Within DFT-LDA, rhombohedral scandium aluminum oxide (ScAlO3) in R-3 is found to have an effective mass of electrons of 2.41 mₑ.

A sheet of monoclinic ordered In0.75Ga0.25Se in Cm (number of layers: 2) was studied in PBEsol+D3(BJ) (remark: doubtful), where its ionization potential equals 5.72 eV.

A sheet of orthorhombic ordered Sn0.5Ge0.5S0.5Se0.5 in Pmc21 (1-layer slab) was studied in rev-vdW-DF2, where its orientationally averaged effective hole mass (harmonic average) equals 0.338 mₑ.

Cd_Al (next to 1 Al and 3 S) in a sheet of ordered AlSe0.5S0.5 (x_Cd = 4.17%) was studied in DFT (PBEsol) (remark: doubtful), where its ionization potential equals 5.92 eV.

Within DFT (PBEsol), the (1 0 0) facet of orthorhombic perovskite LaScO3 (8.7 Å thick layer) is found to have an EA of 2.11 eV.

Within DFT (PBEsol), the (10-10) facet of rhombohedral intermetallic CoNi in R-3m (3.5 Å thick layer) is found to have an average distance from each atom to its closest neighbor of 2.350 Å, a slab thickness d between the centres of the outermost atoms of 2.625 Å and a shortest interatomic distance of 2.302 Å.

The (1 1 0) facet of tetragonal ordered Sn0.25Si0.25Ge0.5 in I-42d (4.2-Å-thick slab passivated with hydrogen) was studied in HSE06@PBE, where its theoretical min. direct gap equals 2.611 eV.

Within DFT (PBE), Ba4Pd8P3NSb4 in I4mm (remark: doubtful: it includes the strain energy of another functional's geometry) is found to have a ΔHf of -0.53 eV/atom.